First-principles data

[rVV10] trigonal NbSnTe4 (space group P3m1), +1.5% biaxial strain in the (0001) plane: perpendicular strain ε_⊥ along the (0001) normal = -1.630 %
[PBEsol] trigonal TiCrN2 (space group P-3m1), +0.5% biaxial strain in the (0001) plane: perpendicular strain ε_⊥ along the (0001) normal = -0.359 %